formula & symmetry & method & heat of formation [eV per atom] \\
\hline
tetragonal ordered ScMg$_{1.5}$Zn$_{0.5}$Au & P$\bar{4}$m2, tetragonal & r2SCAN & -0.5 \\
Ca3Zn2Ga3 & Cmcm & r2SCAN & -0.5 \\
orthorhombic BaAu$_{10}$In$_{2}$ & Fmmm, orthorhombic & r2SCAN & -0.3 \\
tetragonal VCoPt$_{6}$ & P4/mmm, tetragonal & r2SCAN & -0.4 \\
tetragonal CeSeF & P4/nmm, tetragonal & r2SCAN & -3.2 \\
tetragonal AgMg$_{2}$InTe$_{4}$ & I$\bar{4}$2m, tetragonal & r²SCAN+rVV10 & -0.7 \\
rhombohedral LiHg$_{2}$IO$_{6}$ & R$\bar{3}$, rhombohedral & r2SCAN & -0.7 \\
rhombohedral BaLa$_{2}$Rh$_{9}$ & R$\bar{3}$m, rhombohedral & r2SCAN & -0.4 \\
tetragonal BaMnNiAs$_{2}$ & I$\bar{4}$m2, tetragonal & r2SCAN & -0.8 \\
rhombohedral Na$_{4}$Y$_{3}$ScTe$_{8}$ & R$\bar{3}$m, rhombohedral & r²SCAN+rVV10 & -1.5 \\
monoclinic CaPu$_{2}$I$_{6}$ & C2/m, monoclinic & r²SCAN+rVV10 & -1.5 \\
trigonal Li$_{2}$HfBr$_{6}$ & P$\bar{3}$1m, trigonal & r²SCAN+rVV10 & -1.7 \\